DFT results

Compound  Space group  Functional  Computed smallest valence-to-conduction band separation at the same k-point [eV]  Computed SOC-corrected band gap [eV]
LiPbVCl6  P312  hybrid DFT (HSE06)  2.86  2.81
C13H8BrNOS  P21  hybrid DFT (HSE06)  3.37  3.37